r²SCAN+U predicts that the (01-12) surface of AlCrF6 (R-3) (ending in F over 2 F) has a filled surface states above valence top of 1.06 eV and a tensile surface stress averaged over directions of 0.3 N/m.